Calculations on gaseous SiMe3(acac)⁻ (doublet, anion of: (acetylacetonato)trimethylsilane) with ωB97X-D3(BJ) yield a Hirshfeld spin population on the acetylacetonato ligand of 0.96.